Calculated properties

Within r2SCAN, Cu3AsSe2S2 in Pmn2_1 (remark: without scattering by electrons) is found to have a BTE-calculated LTC along the a axis at 300 K using r2SCAN of 2.84 W/(m K), a b-axis κl at T = 300 K obtained by solving the BTE with the r²SCAN functional of 2.31 W/(m K), a κL along c at 300 K (r2SCAN-BTE) of 2.80 W/(m K), an isotopically pure average lattice thermal conductivity at 300 K (r2SCAN, BTE) of 2.66 W/(m K) and a lattice thermal conductivity along the most conductive direction at 300 K (BTE, r2SCAN) of 2.84 W/(m K). Within Boltzmann equation in r2SCAN, AlVO4 in P-1 is found to have a wave-like tunneling fraction of the lattice thermal conductivity at 300 K from the Boltzmann transport equation with r2SCAN of 8.01 %, a max/min LTC anisotropy at 300 K (DFT-r2SCAN + BTE) of 1.35, a κ_lat along the lowest-conductivity axis (T = 300 K, BTE, r²SCAN) of 6.83 W/(m K), a mean phonon Γ/ω at 300 K (r2SCAN BTE) of 1.31 % and an average κL (r2SCAN, 300 K) of 8.08 W/(m K). Within r2SCAN, FeCo3Ge in P213 is found to have a net spin moment of 1.55 Bohr magnetons per atom. Within r2SCAN, CoTi4S8 in C2/m is found to have a mean atomic volume of 17.7 Å³/atom. Within r2SCAN+rVV10, PmHg2Te in Cmcm is found to have a mean atomic volume of 27.0 Å³/atom. The (110) facet of Hg4SeS3 in Pmn2_1 was studied in r2SCAN+rVV10, where its ionisation energy equals 5.66 eV. Within r2SCAN+rVV10, Sc7Ni2Te2 in Imm2 (remark: the magnetic order is undecided) is found to have a net spin moment of 0.06 Bohr magnetons per atom. Within r2SCAN, harmonic, monoclinic Ga2O3 is found to have a highest phonon frequency calculated with r2SCAN of 803 cm⁻¹, a r2SCAN frequency of the softest cell-doubling mode (imaginary shown as negative) of 69 cm⁻¹, an ω_upper/ω_lower of the lowest phonon gap (r2SCAN, 1 if none) of 1 and a volumetric heat capacity at 298 K in the harmonic approximation (r2SCAN) of 2.882 MJ/(m³·K). Within phonons alone in r2SCAN, at 300 K, NaZnGe in Imm2 is found to have an electron mean free path λ at 300 K (r2SCAN) of 3.3 nm. Mo3Pd in Pm-3n was studied in r2SCAN, where its net spin moment equals 0.00 Bohr magnetons per atom. Within a photodiode's simulation (drift-diffusion, with HSE06's gap and AMSET on r2SCAN's bands), HfS2 in P-3m1 (wavelength: 193, thickness: 2000, diameter: 80, bias: 5, gap: HSE06, bands: semilocal) is found to have a photodiode cut-off frequency of 1.58 GHz, a quantum efficiency under 193 nm illumination of 100 %, a bandwidth-efficiency product (BEP) of 1.58 GHz and a saturation photocurrent density of 205.8 A/cm². chalcostibite CuSbS2 (gap: G0W0, wavelength: 589, thickness: 30) was studied in r2SCAN+rVV10 with independent particles and G0W0's gap, where absorption reaches 1 per μm (remark: by direct transitions alone, 0.09 eV above the indirect gap), where its E(α = 1 μm⁻¹) equals 1.26 eV.